Calculated properties

According to r2SCAN+U+rVV10, MnGa2I8 in C2/m, No. 12 has a hole effective mass along [010] of 2.4 m0, an effective mass of holes at an angle of 20° to [10−1] of 4.9 m0 and an effective mass of holes at an angle of 20° to [101] of 8.0 m0. At the r2SCAN+rVV10 level, Ba2Ag2NpS5 in C2/m shows a hole effective mass along [010] of 0.53 m0, a hole effective mass mh* at 4° from [001] of 1.8 m0 and a hole effective mass at 4 degrees from the direction perpendicular to the bc plane of 2.5 m0. According to r²SCAN, Tl2PtTe3O12 in R-3m has a valence-band hole effective mass within the ab plane of 3.6 m0 and a hole eff. mass (c direction) of 1.7 m0. According to r2SCAN+rVV10, K2MgUS4 in P2/m, No. 10 has a hole effective mass along [010] of 0.58 m0 and an effective mass of holes in the [101] direction of 26 m0. According to r2SCAN+U, AcPaMo2O8 in I-4 has a valence-band hole effective mass within the ab plane of 5.3 m0 and a hole eff. mass (c direction) of 5.8 m0. According to r2SCAN+U+rVV10, KMgTiBr6 in Cc has a hole effective mass along [010] of 4.8 m0 and an a-axis hole effective mass of 15 m0. According to r2SCAN+U, NaNiF4 in P21/c, No. 14 has a hole eff. mass (c direction) of 2.5 m0 and a hole effective mass along [010] of 5.0 m0. At the r2SCAN+rVV10 level, Cs2Ce2S5 in Cmce, No. 64 shows a hole eff. mass (c direction) of 1.2 m0 and a hole effective mass along [010] of 1.2 m0. According to r2SCAN+rVV10, TlGa2I3 in I4/mmm has a valence-band hole effective mass within the ab plane of 0.31 m0 and a hole eff. mass (c direction) of 0.30 m0. According to r2SCAN+U, Cr3W(PO4)6 in P1, No. 1 has a hole effective mass at 17° from the normal to the ab plane of 7.8 m0, a hole mass 13° off the a-axis of 20 m0 and an effective mass of holes at an angle of 23° to [1−1−1] of 24 m0. At the r2SCAN+rVV10 level, RbPuTe2 in P63/mmc, No. 194 shows a valence-band hole effective mass within the ab plane of 0.28 m0 and a hole eff. mass (c direction) of 16 m0. According to r2SCAN+rVV10, TlBaBr3 in Cmcm, No. 63 has an a-axis hole effective mass of 1.6 m0, a hole eff. mass (c direction) of 2.4 m0 and a hole effective mass along [010] of 2.5 m0. According to r2SCAN+rVV10, HgCd3Te4 in I-42m, No. 121 has a valence-band hole effective mass within the ab plane of 0.55 m0 and a hole eff. mass (c direction) of 0.56 m0. At the r²SCAN level, RuAs3 in P-1, No. 2 shows an effective mass of holes at an angle of 15° to [1−10] of 0.74 m0, a mh* (18° from b*) of 1.9 m0 and a hole effective mass mh* at 12° from [001] of 5.4 m0. According to r2SCAN+rVV10, CaGaNpCl6 in P-31c, No. 163 has a valence-band hole effective mass within the ab plane of 48 m0 and a hole eff. mass (c direction) of 38 m0. At the r²SCAN level, K2Tc3S6 in C2/c, No. 15 shows a hole effective mass along [010] of 0.92 m0, a hole eff. mass (c direction) of 1.8 m0 and a hole effective mass perpendicular to the bc plane of 9.4 m0. At the r2SCAN+rVV10 level, InCmCl6 in C2, No. 5 shows a hole effective mass at 19° from the normal to the ab plane of 1.3 m0, a hole effective mass along [010] of 7.7 m0 and a hole mass 19° off the a-axis of 8.4 m0. At the r²SCAN level, SrMg3(CO3)4 in R32, No. 155 shows a valence-band hole effective mass within the ab plane of 18 m0. At the r2SCAN+rVV10 level, CdIn2Se3S in P1, No. 1 shows a hole effective mass mh* at 11° from [001] of 0.54 m0, an effective mass of holes at an angle of 4° to [1−10] of 0.85 m0 and an effective mass of holes at an angle of 8° to [11−1] of 2.0 m0. According to r2SCAN+rVV10, SrAu2GeSe4 in I222 has a hole eff. mass (c direction) of 0.29 m0, a hole effective mass along [010] of 0.49 m0 and an a-axis hole effective mass of 1.9 m0. According to r2SCAN+rVV10, KCu2TaSe4 in Ama2, No. 40 has an a-axis hole effective mass of 0.59 m0, a hole effective mass along [010] of 2.3 m0 and a hole eff. mass (c direction) of 2.6 m0. According to r²SCAN, BaGeB2S6 in P1, No. 1 has an effective mass of holes at an angle of 20° to [111] of 1.2 m0, an effective mass of holes at an angle of 17° to [1−11] of 3.6 m0 and an effective mass of holes at an angle of 21° to [10−1] of 6.2 m0. According to r2SCAN+rVV10, Ba3Ag2Te4 in C2/m, No. 12 has an effective mass of holes at an angle of 11° to [10−1] of 0.54 m0, a hole effective mass along [010] of 0.76 m0 and an effective mass of holes at an angle of 18° to [101] of 1.1 m0. At the r²SCAN level, Rb4PbO4 in P-1, No. 2 shows a mh* (14° from b) of 7.2 m0, an effective mass of holes at an angle of 16° to [1−11] of 11 m0 and an effective mass of holes at an angle of 10° to [10−1] of 16 m0.